First-principles data

B3LYP-D4/C-PCM with 12 explicit outer waters predicts that [RuF₂(OH)₃(H₂O)]- (solvent: water) (octahedral structure, 2S + 1 = 3) has a mean bond length from Ru to F of 2.001 Å, a mean bond length from Ru to hydroxide of 1.946 Å, a mean bond length from Ru to water of 2.082 Å, a number of hydrogen bonds donated to the outer waters of 5 and a number of hydrogen bonds accepted from the outer waters of 9.